{"compound": "La₈CoRuRh₂", "space_group": "P2/m", "method": "r²SCAN", "formation energy [eV/atom]": -0.36}
{"compound": "CaLa₂CoO₆", "space_group": "P1̄", "method": "r²SCAN+U", "formation energy [eV/atom]": -2.86}
{"compound": "KAlP₂S₇", "space_group": "C2", "method": "r²SCAN", "formation energy [eV/atom]": -0.75}
{"compound": "Tl₃SeI", "space_group": "P6₃/mmc", "method": "r²SCAN+rVV10", "formation energy [eV/atom]": -0.52}